Calculations on α-ferric oxide with DFT (PBEsol) yield an electronic density of states near the Fermi level (within about 0.2 eV) of 0.791 states/eV per atom, a spin polarisation of the electronic states near the Fermi level of -98.54 % and a maximum local spin moment of 0.939 Bohr magnetons. Experimentally, it has an ordered moment of 5 μB (α, corundum, for Fe).